formula	symmetry	case	functional	remark	result
cubic Sc₃YO₆	Ia-3	Mg replacing Y	HSE	further charges may be stable	trap level Et − Ev (2+/+) 0.38 eV; trap depth Ec − Et (2+/+) 5.05 eV; trap level Et − Ev (+/-) 0.74 eV; trap depth Ec − Et (+/-) 4.69 eV
Ba3Sn2O7	I4/mmm	interstitial Sn	DD-RSH-CAM	further charges may be stable	trap level Et − Ev (4+/2+) 3.17 eV; trap depth Ec − Et (4+/2+) 1.67 eV; trap level Et − Ev (2+/+) 4.77 eV; trap depth Ec − Et (2+/+) 0.07 eV; trap level Et − Ev (+/0) 4.82 eV; trap depth Ec − Et (+/0) 0.02 eV
Mg3(BO3)2	Pnnm	Mg vacancy, site 2a at 0 0 0	HSE	-	trap level Et − Ev (-/2-) 1.91 eV; trap depth Ec − Et (-/2-) 5.36 eV
Sr4SbAsO	I4mm	Sr vacancy, site 4b at 0 0.5 0.16	r²SCAN+rVV10 with HSE06 band edges	further charges may be stable	trap level Et − Ev (-/2-) 0.39 eV; trap depth Ec − Et (-/2-) 1.35 eV
monoclinic InSe	C2/m	As on Se's site	r²SCAN+rVV10 with HSE06 band edges	-	trap level Et − Ev (+/-) 0.24 eV; trap depth Ec − Et (+/-) 1.34 eV
rhombohedral HgMg₄S₅	R3m	H in an interstitial position	HSE	-	trap level Et − Ev (+/-) 1.66 eV; trap depth Ec − Et (+/-) 0.62 eV
orthorhombic Ba₄SeS₃	Cmmm	F replacing S, Wyckoff 4e, x = 0.25, y = 0.25, z = 0	HSE	further charges may be stable	trap level Et − Ev (+/0) 2.96 eV; trap depth Ec − Et (+/0) 0.04 eV
β-Si3N4	P63/m	C on Si's site next to Mg on Si's site	r²SCAN	some electrons of C_Si–Mg_Si(-4) may be the host's own; C_Si–Mg_Si(-4) may not be converged	trap level Et − Ev (2-/4-) 4.35 eV
monoclinic SnHgCu₂Se₃S	Cm	Sn vacancy	r²SCAN with HSE06 band edges	further charges may be stable	trap level Et − Ev (2+/+) 0.29 eV; trap depth Ec − Et (2+/+) 0.12 eV
tetragonal CdHg₃S₄	I-42m	H in an interstitial position	r²SCAN+rVV10 with HSE06 band edges	-	trap level Et − Ev (+/0) 0.82 eV; trap depth Ec − Et (+/0) 0.00 eV
Y3Cu3Sb4	I-43d	interstitial Sb	r²SCAN with HSE06 band edges	-	trap level Et − Ev (+/0) 0.62 eV; trap depth Ec − Et (+/0) 0.01 eV
triclinic Bi₃SbO₇	P-1	Sb self-interstitial	HSE	-	trap level Et − Ev (3+/+) 2.50 eV; trap depth Ec − Et (3+/+) 1.03 eV